## gas-phase dissociation Te(OMe)2 → Te(OMe) + OCH3
B2GP-PLYP-D3(BJ)//ωB97X-D3(BJ) results
remark: not checked against measurements
bond cleavage energy at 0 K: 2.36 eV

## gas-phase dissociation AlH(OMe)2 → Al(OMe)2 + H
r2SCAN-D4//ωB97X-D3(BJ) results
remark: not checked against measurements
bond cleavage energy at 0 K: 3.48 eV

## cleavage of the Nb(OH)–OH bond in gas-phase Nb(OH)2
CCSD(T)//ωB97X-D3(BJ) results
remark: not checked against measurements
bond cleavage energy at 0 K: 5.69 eV

## the gas-phase dissociation C6H5Cl → C6H4Cl (SMILES Clc1[c]cccc1) + H, parent molecule: chlorobenzene
PBE0-D3(BJ)//ωB97X-D3(BJ) results
remark: not checked against measurements
bond cleavage energy at 0 K: 4.73 eV

## gas-phase dissociation SiF(OMe) → SiF + OCH3
B2GP-PLYP-D3(BJ)//ωB97X-D3(BJ) results
remark: not checked against measurements
bond cleavage energy at 0 K: 4.97 eV

## reaction AlH3(CO)(g) → AlH2(CO)(g) + H(g)
B2GP-PLYP-D3(BJ)//ωB97X-D3(BJ) results
remark: not checked against measurements
bond cleavage energy at 0 K: 3.15 eV

## gas-phase dissociation BMe(OH2) → B(OH2) + CH3
ωB97M-V//ωB97X-D3(BJ) results
remark: not checked against measurements
bond cleavage energy at 0 K: 4.00 eV

## the gas-phase dissociation GeF2Cl → GeFCl + F
PBE0-D3(BJ)//ωB97X-D3(BJ) results
remark: not checked against measurements
bond cleavage energy at 0 K: 3.02 eV

## cleavage of the Pt(CO)(NH3)–CO bond in gas-phase Pt(CO)2(NH3)
PBE0-D3(BJ)//ωB97X-D3(BJ) results
remark: not checked against measurements
bond cleavage energy at 0 K: 0.79 eV

## the gas-phase dissociation SiF2(NH3) → SiF(NH3) + F
ωB97M-V//ωB97X-D3(BJ) results
remark: not checked against measurements
bond cleavage energy at 0 K: 6.55 eV

## gas-phase dissociation FeCp(CO)2 → FeCp(CO) + CO
PBE0-D3(BJ)//ωB97X-D3(BJ) results
remark: not checked against measurements
bond cleavage energy at 0 K: 1.34 eV

## gas-phase dissociation GaMe(OSiH3) → GaMe + SiH3O
r2SCAN-D4//ωB97X-D3(BJ) results
remark: not checked against measurements
bond cleavage energy at 0 K: 3.21 eV

## gas-phase dissociation Bi(NMe2) → Bi + NMe2
ωB97M-V//ωB97X-D3(BJ) results
remark: not checked against measurements; a ground state's spin is unsure
bond cleavage energy at 0 K: 1.56 eV

## the gas-phase dissociation InCl2(NMe2) → InCl(NMe2) + Cl
PBE0-D3(BJ)//ωB97X-D3(BJ) results
remark: not checked against measurements
bond cleavage energy at 0 K: 3.60 eV

## the gas-phase dissociation H2CS → CH2 + S
CCSD(T)//ωB97X-D3(BJ) results
remark: not checked against measurements
bond cleavage energy at 0 K: 5.55 eV

## reaction VO(NH2)2(g) → V(NH2)2(g) + O(g)
B2GP-PLYP-D3(BJ)//ωB97X-D3(BJ) results
remark: not checked against measurements
bond cleavage energy at 0 K: 7.00 eV

## gas-phase dissociation TeEtCl → TeCl + C2H5
B2GP-PLYP-D3(BJ)//ωB97X-D3(BJ) results
remark: not checked against measurements
bond cleavage energy at 0 K: 2.15 eV

## the gas-phase dissociation GaCl3(NHMe2) → GaCl2(NHMe2) + Cl
r2SCAN-D4//ωB97X-D3(BJ) results
remark: not checked against measurements
bond cleavage energy at 0 K: 4.47 eV

## gas-phase dissociation C5F12 → n-C4F9 + CF3, parent molecule: perfluoropentane
B2GP-PLYP-D3(BJ)//ωB97X-D3(BJ) results
remark: not checked against measurements
bond cleavage energy at 0 K: 3.73 eV

## cleavage of the SiH–NCO bond in gas-phase SiH(NCO)
CCSD(T)//ωB97X-D3(BJ) results
remark: not checked against measurements
bond cleavage energy at 0 K: 4.70 eV

## gas-phase dissociation Mo(iPrCp)2H → Mo(iPrCp)2 + H
ωB97M-V//ωB97X-D3(BJ) results
remark: not checked against measurements
bond cleavage energy at 0 K: 2.62 eV

## reaction WOCl(g) → WO(g) + Cl(g)
PBE0-D3(BJ)//ωB97X-D3(BJ) results
remark: not checked against measurements; a ground state's spin is unsure
bond cleavage energy at 0 K: 4.71 eV

## reaction InHBr(g) → InH(g) + Br(g)
ωB97M-V//ωB97X-D3(BJ) results
remark: not checked against measurements
bond cleavage energy at 0 K: 2.14 eV

## gas-phase dissociation ZnMe(OCH2CF3) → ZnMe + OCH2CF3
r2SCAN-D4//ωB97X-D3(BJ) results
remark: not checked against measurements
bond cleavage energy at 0 K: 3.82 eV

## the gas-phase dissociation AlMe2(NHtBu) → AlMe2 + NHtBu
ωB97M-V//ωB97X-D3(BJ) results
remark: not checked against measurements
bond cleavage energy at 0 K: 4.46 eV

## the gas-phase dissociation Co(CO)2(NO)(NCMe) → Co(CO)2(NO) + MeCN, NCMe: acetonitrile
B2GP-PLYP-D3(BJ)//ωB97X-D3(BJ) results
remark: not checked against measurements
bond cleavage energy at 0 K: 1.09 eV

## reaction GaOCl(g) → GaO(g) + Cl(g)
CCSD(T)//ωB97X-D3(BJ) results
remark: not checked against measurements
bond cleavage energy at 0 K: 3.73 eV

## the gas-phase dissociation Mo(MeCp)(CO)2 → Mo(CO)2 + MeCp
PBE0-D3(BJ)//ωB97X-D3(BJ) results
remark: not checked against measurements; a ground state's spin is unsure
bond cleavage energy at 0 K: 4.28 eV

## the gas-phase dissociation Ir(SiH3)(CO)2 → Ir(CO)2 + SiH3
r2SCAN-D4//ωB97X-D3(BJ) results
remark: not checked against measurements; includes a large, rough spin-orbit shift
bond cleavage energy at 0 K: 2.86 eV

## reaction MnBr3(g) → MnBr2(g) + Br(g)
B2GP-PLYP-D3(BJ)//ωB97X-D3(BJ) results
remark: not checked against measurements
bond cleavage energy at 0 K: 0.95 eV

## gas-phase dissociation SiMe2(OSiH3) → SiMe2 + SiH3O
CCSD(T)//ωB97X-D3(BJ) results
remark: not checked against measurements
bond cleavage energy at 0 K: 4.59 eV

## reaction HfOCl(g) → HfO(g) + Cl(g)
ωB97M-V//ωB97X-D3(BJ) results
remark: not checked against measurements
bond cleavage energy at 0 K: 4.17 eV